We ran r2SCAN on InGa3P4 (Amm2) and found that its density is 4.085 g/cm³, its mean nearest-neighbour (NN) spacing is 2.378 Å, its lattice parameter along the a axis is 3.932 Å, its unit-cell parameter b is 9.517 Å, its length of lattice vector c is 9.732 Å and its mean interatomic distance between gallium and its 4 nearest neighbouring atoms is 2.385 Å.
When Ti$_7$AlN$_2$ (No. 225) is calculated with PBEsol, the calculated energy gap is 0.0 eV.
When NbVBr$_6$ (No. 139) is calculated with PBEsol (remark: doubtful), the maximum site-projected spin moment is 2.220 μB.
We ran DD-r²SCANH on wurtzite GaN and found that its calculated energy gap is 3.5 eV. Experiment gives it a band gap of 3.4 eV (wurtzite, at Γ).